YAlO3 (R-3c), started as R3c by PBE → total energy with respect to the R-3c structure 0.00 meV atom⁻¹
ilmenite-type LiNbO3 (R-3) by PBE → total energy with respect to the R-3c structure -9.46 meV atom⁻¹